Sn₅Ge₃O₈ [P4mm] (biaxial ε_∥ = +1.2%, (001) plane) was studied in rev-vdW-DF2, where its strain normal to the (001) plane equals -0.830 %. the cobalt titanium silicide Co₆TiSi₄ [P-6m2] was studied in PET-OMat-S (machine-learned potential), where its elastic constant C44 equals 124.0 GPa, its Poisson's ratio (Hill average) equals 0.284, its longitudinal speed of sound in a polycrystal equals 7.183 km/s, its transverse speed of sound in a polycrystal equals 3.944 km/s and its elastic Debye temperature equals 577.0 K.